First-principles data

Within HISS, the (100) surface of InAl4P5 [I-4] (13.1 Å film) is found to have a calculated minimum direct energy gap of 1.586 eV.